IrSiTe (P2_1/c), (100) slab, t_film = 5.8 Å by DFT-PBEsol => valence band maximum below the vacuum level 5.25 eV
Ti2Pt3S5Se5 (Cm), two-dimensional (2D) nanosheet, 2L by HSE06+D3(BJ) (remark: doubtful: this k-mesh is coarse for a metal) => valence band maximum below the vacuum level 6.27 eV
LaOH (R-3m), (11-20) slab, t_film = 8.0 Å by DFT-HSE06 => valence band maximum below the vacuum level 4.72 eV
silver tellurite (Ag2TeO3) (P2_1/c), (001) slab, t_film = 3.6 Å by MS1 => valence band maximum below the vacuum level 4.52 eV
lutetium(III) telluride (Lu2Te3) (R-3), (11-20) slab, t_film = 7.3 Å by DFT-HSE06 => valence band maximum below the vacuum level 5.51 eV
VNbO4 (C2/m), (001) slab, t_film = 6.2 Å by DFT-HSE06 => valence band maximum below the vacuum level 5.55 eV
AgInSeTe (Cc), (010) slab, t_film = 4.4 Å by WC => valence band maximum below the vacuum level 5.55 eV
Tl2CrF6 (P-3m1), (11-20) surface, 8.7 Å film by DFT-HSE06 => valence band maximum below the vacuum level 8.11 eV
ZrP2O6F2, two-dimensional (2D) nanosheet by TM => valence band maximum below the vacuum level 7.96 eV
In4AlAs3Sb2 (Cm), (010) slab, t_film = 4.4 Å by DFT-PBEsol => valence band maximum below the vacuum level 5.09 eV
BeAg2SnSe4 (I-4), (100) slab, t_film = 5.9 Å by r2SCAN+rVV10 => valence band maximum below the vacuum level 5.52 eV
CoC4N2H4Cl2 (Cmmm), sheet, 2 layers by DFT-r2SCAN => valence band maximum below the vacuum level 5.25 eV